Computed values

We ran harmonic transition-state theory on RPBE//rev-vdW-DF2 on C2H6(a) → 2 CH3(a) over Ru(0001) (remark: the reactant is unbound in this method, so this means little) and found that its log10 of the rate constant of the forward reaction in s⁻¹ at 200 °C is -12.8, its log10 of the rate constant of the forward reaction in s⁻¹ at 300 °C is -8.6 and its log10 of the rate constant of the forward reaction in s⁻¹ at 400 °C is -5.6.
We ran harmonic transition-state theory on RPBE//rev-vdW-DF2 on the Langmuir–Hinshelwood step AlCl(a) + H(a) → Al(a) + HCl(a) on the (110) face of Mo (remark: a lower path, on which other bonds change too, may exist; a much lower path may exist) and found that its log10 of the forward reaction rate per site in s⁻¹ at unit coverages and 200 °C is -21.7, its log10 of the forward reaction rate per site in s⁻¹ at unit coverages and 300 °C is -15.3, its log10 of the forward reaction rate per site in s⁻¹ at unit coverages and 400 °C is -10.8 and its log10 of the site-normalized backward rate constant in s⁻¹ at unit coverages, 300 °C is 4.4.